DFT results

## bare ruthenium(0001), reaction Ru(tmm)(CO)3 → Ru(tmm)(CO)2* + CO* (Ru(tmm)(CO)3 = tricarbonyl(trimethylenemethane)ruthenium) at a full inhibitor layer of diethyl sulfide (bound by Et2S → C2H5S* + C2H5*; 2.5 per nm²), surface cell area 1.57 nm²
r2SCAN+rVV10 results
remark: not checked against measurements; the inhibitors move aside, over an unknown barrier; the top may be a constrained point on the way into the layer
apparent barrier (transition state vs. separated reactants): 0.39 eV
E_TS(inhibited) − E_TS(uninhibited), each at its best site: 4.33 eV

## amorphous HfO2 with 6.7 OH per nm², reaction O-H* + HfCp(OMe)3 → O-Hf(OMe)3* + CpH (HfCp(OMe)3 = (cyclopentadienyl)trimethoxohafnium) at a full inhibitor layer of aniline (bound by aniline + OH* → C6H6N* + H2O; 4.2 per nm²), less one molecule per cell,, 1.19 nm² cell
r2SCAN+rVV10 results
remark: not checked against measurements; a higher saddle may lie on the way; one patch of a glass that a learned potential made; the top may be a constrained point on the way into the layer
apparent barrier (transition state vs. separated reactants): -0.32 eV
surface reaction barrier starting from the adsorbed state: 0.67 eV
E_TS(inhibited) − E_TS(uninhibited), each at its best site: 1.34 eV

## bare tungsten(110), reaction Si(OH)(OtBu)3 → Si(OtBu)3* + OH* (Si(OH)(OtBu)3 = tris(tert-butoxy)(hydroxy)silane) at a full inhibitor layer of butanethiol (bound by BuSH → C4H9S* + ½ H2; 6.1 per nm²), surface cell area 1.48 nm²
rev-vdW-DF2//r2SCAN+rVV10 results
remark: not checked against measurements; a surface atom is drawn up, over an unknown barrier; from a constrained structure, not a true saddle; its electronic state is in doubt
apparent barrier (transition state vs. separated reactants): 9.57 eV
surface reaction barrier starting from the adsorbed state: 10.12 eV
E_TS(inhibited) − E_TS(uninhibited), each at its best site: 11.08 eV

## a-SiO2 slab with 4.1 surface OH per nm², reaction [C2H3O2]* + CoCp(CO)2 → [C2H3O2]Co(C5H5)(CO)* + CO (CoCp(CO)2 = dicarbonyl(cyclopentadienyl)cobalt) at a full inhibitor layer of acetic acid (bound by AcOH + OH* → C2H3O2* + H2O; 3.4 per nm²), less one molecule per cell,, surface cell area 1.45 nm²
optB88-vdW//r2SCAN+rVV10 results
remark: not checked against measurements; an unconfirmed saddle; one patch of a glass that a learned potential made; the slab has a lower form
apparent barrier (transition state vs. separated reactants): 1.06 eV
surface reaction barrier starting from the adsorbed state: 1.88 eV

## bare copper(111), reaction [C2H5S]* + HfCl4 → Cl* + [C2H5S]HfCl3 at a full inhibitor layer of diethyl disulfide (bound by Et2S2 → 2 C2H5S*; 2.7 per nm²), surface cell area 1.48 nm²
optB88-vdW//r2SCAN+rVV10 results
remark: not checked against measurements; from a constrained structure, not a true saddle; the products lie above the transition state; the top may be a constrained point on the way into the layer
apparent barrier (transition state vs. separated reactants): -0.59 eV

## clean TiN(100), reaction AlHMe2 → C2H6Al* + H* (by C-H scission, on the surface's metal atoms; AlHMe2 = hydridodimethylaluminium) at a full inhibitor layer of aniline (bound by aniline → C6H6N* + ½ H2; 4.5 per nm²), surface cell area 1.78 nm²
rev-vdW-DF2//r2SCAN+rVV10 results
remark: not checked against measurements; an unconfirmed saddle
apparent barrier (transition state vs. separated reactants): 2.05 eV
surface reaction barrier starting from the adsorbed state: 2.50 eV
E_TS(inhibited) − E_TS(uninhibited), each at its best site: 2.43 eV